DFT results

compound	space group	system	functional	result
ZrOs2	P63/mmc	(10-10) surface, 9.0 Å film	DFT-LDA	density of states within about 0.2 eV of the Fermi energy 1.161 states/eV per atom
B2FeNi (110) surface	Amm2, orthorhombic	6.2 Å thick film	RPBE	density of states within about 0.2 eV of the Fermi energy 0.490 states/eV per atom; electron spin polarization in an energy window around EF -8.70 %; largest local magnetic moment (spin contribution) 1.315 Bohr magnetons